Computed values

amorphous WO3 with 4.1 OH per nm² (a model of tungsten's native oxide), carrying the product of O-H* + Ru(dmbd)(CO)3 → O-Ru(CO)3(dmbd·H)*, H2 adsorbed, lateral cell area: 1.46 nm² by ωB97M-V//r2SCAN+rVV10 (remark: not checked against measurements; one patch of a glass that a learned potential made) => molecular adsorption energy (negative if bound) -0.11 eV
Cu (111), bare, bis(ethylcyclopentadienyl)ruthenium adsorbed on a full inhibitor layer of butanoic acid (bound by nPrCOOH → C4H7O2* + ½ H2; 6.1 per nm²), lateral cell area: 1.48 nm² by optB88-vdW//r2SCAN+rVV10 (remark: not checked against measurements) => molecular adsorption energy (negative if bound) -0.67 eV
bare TiN(100), reaction [C2H5O]* + Ru(chd)(CO)3 → [C2H5O]Ru(chd)(CO)2* + CO (Ru(chd)(CO)3 = tricarbonyl(1,3-cyclohexadiene)ruthenium) at a full inhibitor layer of ethanol (bound by EtOH → C2H5O* + ½ H2; 6.7 per nm²), 1.78 nm² cell, gas at 10 Pa by transition-state theory on optB88-vdW//r2SCAN+rVV10 (remark: not checked against measurements; from a constrained structure, not a true saddle; its electronic state is in doubt; with estimated vibrations) => log10 of the rate constant of the reaction from the adsorbed state in s⁻¹ (250 °C) -42.1
amorphous MoO3 with 4.1 OH per nm² (a model of molybdenum's native oxide), reaction O-H* + Hf(MeCp)2Me2 → O-Hf(MeCp)2Me* + CH4 (Hf(MeCp)2Me2 = dimethylbis(methylcyclopentadienyl)hafnium), 1.46 nm² cell, gas at 10 Pa by transition-state theory on optB88-vdW//r2SCAN+rVV10 (remark: r2SCAN+rVV10 missed its lab check on sticking probabilities; from a constrained structure, not a true saddle; one patch of a glass that a learned potential made; with estimated vibrations) => log10 of the net rate per site in s⁻¹, ignoring competing reactions (150 °C) 4.1, log10 of the net rate per site in s⁻¹, ignoring competing reactions (250 °C) 4.0, log10 of the net rate per site in s⁻¹, ignoring competing reactions (350 °C) 3.5, log10 of the net rate per site in s⁻¹, ignoring competing reactions (450 °C) 2.9
OH- and NH-terminated β-Si₃N₄(0001) (6.0 OH/nm², 6.0 NH/nm²), reaction O-H* + Ru(C6H6)(chd) → O-Ru(chd)(C6H6·H)* (Ru(C6H6)(chd) = (benzene)(1,3-cyclohexadiene)ruthenium), lateral cell area: 1.50 nm² by HSE06-D3(BJ)//r2SCAN+rVV10 (remark: not checked against measurements; the slab has a lower form) => reaction energy (from the separated reactants to the adsorbed products) 0.39 eV
bare Ru(0001), reaction [C5H14NSi]* + Hf(OiPr)4 → OiPr* + [C5H14NSi]Hf(OiPr)3* (Hf(OiPr)4 = tetraisopropoxohafnium) at a full inhibitor layer of (dimethylamino)trimethylsilane (bound by SiMe3(NMe2) → SiC5H14N* + ½ H2; 1.9 per nm²), 1.57 nm² cell, gas at 10 Pa by transition-state theory on optB88-vdW//r2SCAN+rVV10 (remark: not checked against measurements; an unconfirmed saddle; with estimated vibrations) => log10 of the rate constant of the reaction from the adsorbed state in s⁻¹ (250 °C) -8.5
non-crystalline RuO₂ skin on Ru(0001) carrying 3.8 OH groups per nm² (native oxide of ruthenium, modelled), MoCl5 adsorbed on a full inhibitor layer of aniline (bound by aniline + OH* → C6H6N* + H2O; 3.8 per nm²), lateral cell area: 1.57 nm² by r2SCAN+rVV10 (remark: not checked against measurements; one patch of a glass that a learned potential made; the adsorbed precursor is ionized, so this holds only at about one per cell) => molecular adsorption energy (negative if bound) -1.12 eV
W (110), bare, H2O adsorbed on a full inhibitor layer of 1-hexyne (bound by BuCCH → C6H9* + ½ H2; 5.4 per nm²), at a gas pressure of 10 Pa, in a 1.48 nm² simulation cell by transition-state theory on r2SCAN+rVV10 (remark: this method missed its lab check on layers' densities and losses) => log10 of the equilibrium fractional coverage by the intact molecule, ignoring reactions (250 °C) -6.7
amorphous SiO₂ film surface with an areal OH density of 4.1/nm², reaction O-H* + Ru(EtCp)2 → O-Ru(EtCp)* + EtCpH (Ru(EtCp)2 = bis(ethylcyclopentadienyl)ruthenium) at a full inhibitor layer of (dimethylamino)dimethyl(octyl)silane (bound by SiMe2(nOct)(NMe2) + H* → SiC10H23* + C2H7N; 2.8 per nm²), less one molecule per cell,, at a gas pressure of 10 Pa, in a 1.45 nm² simulation cell by transition-state theory on rev-vdW-DF2//r2SCAN+rVV10 (remark: not checked against measurements; an unconfirmed saddle; one patch of a glass that a learned potential made; the reference layer relaxed to a lower form; the slab has a lower form; with estimated vibrations) => Arrhenius activation energy of the reaction from the adsorbed state (250 °C) 2.12 eV, log10 of the rate constant of the reaction from the adsorbed state in s⁻¹ (250 °C) -9.4, log10 of the reverse rate constant in s⁻¹ (250 °C) 10.0, log10 of the reaction probability per collision (250 °C) -20.8
bare Mo(110), reaction C2F3O* + H2 → C2HF3O + H* at a full inhibitor layer of CF3COOH (bound by CF3COOH → C2OF3* + O* + ½ H2; 3.9 per nm²), 1.54 nm² cell by r2SCAN+rVV10 (remark: this method missed its lab check on layers' densities and losses) => reaction energy (from the separated reactants to the adsorbed products) -0.67 eV, reaction energy (from the separated reactants to the separated products) 1.40 eV, desorption energy of the gaseous product 2.07 eV
amorphous HfO2 with 6.7 OH per nm², carrying the product of Mo(cht)(CO)3 → Mo(cht)(CO)2* + CO, reaction Mo(cht)(CO)2* + H2 → MoH(CO)2(cht·H)*, 1.19 nm² cell by rev-vdW-DF2//r2SCAN+rVV10 (remark: not checked against measurements; one patch of a glass that a learned potential made; the precursor's own reaction is doubtful; the reference surface relaxed to a lower form; the surface rearranged as it relaxed) => reaction energy (from the separated reactants to the adsorbed products, with the surface annealed) 0.28 eV
bare TaN(100) (cubic, distorted), reaction [C4H12NSi]* + Hf(NMe2)4 → NMe2* + [C4H12NSi]Hf(NMe2)3* (Hf(NMe2)4 = tetrakis(dimethylamido)hafnium) at a full inhibitor layer of bis(dimethylamino)dimethylsilane (bound by SiMe2(NMe2)2 → SiC4H12N* + C2H6N*; 1.3 per nm²), at a gas pressure of 10 Pa, in a 1.54 nm² simulation cell by transition-state theory on optB88-vdW//r2SCAN+rVV10 (remark: not checked against measurements; from a constrained structure, not a true saddle; its electronic state is in doubt; the final products' energy is unknown; the ideal slab's distortion is peculiar to this cell; with estimated vibrations) => log10 of the net rate per site in s⁻¹, ignoring competing reactions (150 °C) -38.6, log10 of the net rate per site in s⁻¹, ignoring competing reactions (250 °C) -32.9, log10 of the net rate per site in s⁻¹, ignoring competing reactions (350 °C) -29.0